(11-20) ordered Mg0.4Cd0.6S0.2Se0.8 surface in No. 160, slab thickness = 8.4 Å / LAK (remark: doubtful: it includes the strain energy of another functional's geometry) / surface energy: 0.4 J/m2
(110) L21 Rh2CuSn surface, slab thickness = 8.7 Å / PET-OMat-S (machine-learned potential) / surface energy: 1.5 J/m2
titanium molybdenum carbide (TiMoC) in No. 160, (11-20) face, slab thickness = 7.5 Å / LDA (remark: doubtful: it includes the strain energy of another functional's geometry) / surface energy: 3.4 J/m2
magnesium silver indium selenide (Mg2AgInSe4) in No. 8, (010) face, slab thickness = 8.5 Å / r²SCAN / surface energy: 0.4 J/m2